First-principles data

At the r²SCAN level, MgZnHf2N4 in Pm shows an enthalpy of formation of -1.38 eV per atom. According to r²SCAN, H₂Mn₇Ti₆ in C2 has an enthalpy of formation of -0.17 eV per atom. At the HSE06 level, LiO₄STl in P6₃ shows an enthalpy of formation of -1.65 eV per atom. At the r²SCAN level, Y3Os8B6 in Fmmm shows an enthalpy of formation of -0.42 eV per atom. At the vdW-DF2 level, BrNO₃ in Cmc2₁ shows an enthalpy of formation of -0.05 eV per atom. According to r²SCAN, LaPd₂Si in Pnma has an enthalpy of formation of -0.94 eV per atom. At the GGA-PBE level, GeHf₂O₆ in C2/c shows an enthalpy of formation of -2.81 eV per atom. At the r²SCAN level, KO₃P in P2₁2₁2₁ shows an enthalpy of formation of -2.44 eV per atom. In experiments on KO3P (monoclinic, P21/c), the formation enthalpy is -1246 kJ/mol. At the r2SCAN+U+rVV10 level, CoO₄S in Pnma shows an enthalpy of formation of -1.53 eV per atom. Measurements on CoO4S (Pnma) find a formation enthalpy of -867.9 kJ/mol (298 K). According to r²SCAN, Na4CuTeO6 in C2/m has an enthalpy of formation of -1.55 eV per atom. At the r2SCAN+U level, CsF₆FeZn in Imma shows an enthalpy of formation of -2.79 eV per atom. According to r²SCAN, BaYFe3O7 in P312 has an enthalpy of formation of -2.41 eV per atom. According to r2SCAN+rVV10, Bi₂ClI in C2/m has an enthalpy of formation of -0.56 eV per atom. According to r²SCAN, FeMnN₃Si in P2₁ has an enthalpy of formation of -0.71 eV per atom. At the r2SCAN+rVV10 level, RbTlCl4 in I41/a shows an enthalpy of formation of -1.43 eV per atom. At the r²SCAN level, Bi₂Sn in R3̄m shows an enthalpy of formation of 0.05 eV per atom. At the r²SCAN level, Ca₃La₄Rh₃ in I4̄3d shows an enthalpy of formation of -0.49 eV per atom. At the r²SCAN level, K₂NiSb₂ in Cmcm shows an enthalpy of formation of -0.44 eV per atom. At the GGA-PBE level, Hf₂N₂O in P3̄m1 shows an enthalpy of formation of -2.01 eV per atom. At the r²SCAN level, InOsO4 in P-421m shows an enthalpy of formation of -1.40 eV per atom. At the r²SCAN level, CCo₁₇Y₂ in C2/m shows an enthalpy of formation of -0.04 eV per atom. At the GGA-PBE level, Na3BN2 in P42/mnm shows an enthalpy of formation of -0.47 eV per atom. At the GGA-PBE level, EuMgSi in Pnma shows an enthalpy of formation of -0.48 eV per atom. At the r²SCAN level, F₄NaSc in P1 shows an enthalpy of formation of -3.82 eV per atom. According to r²SCAN, Ho₄O₉Sc₂ in C2/m has an enthalpy of formation of -3.88 eV per atom. According to r2SCAN+U, CuLi₄Ni₃O₈ in C2/m has an enthalpy of formation of -1.44 eV per atom. According to r2SCAN+rVV10, ISbSe₅Zr₂ in C2/m has an enthalpy of formation of -1.14 eV per atom. According to r2SCAN+U, NiInF6 in C2 has an enthalpy of formation of -2.30 eV per atom. According to r2SCAN+rVV10, Sr(OH)Br in P213 has an enthalpy of formation of -2.21 eV per atom. At the GGA-PBE level, B₅ScY₂ in Cmcm shows an enthalpy of formation of -0.55 eV per atom. According to r2SCAN+U, Cr₉KO₂₀V₆ in P1̄ has an enthalpy of formation of -2.20 eV per atom. According to GGA-PBE, NaSr3TaAs4 in R3m has an enthalpy of formation of -0.79 eV per atom.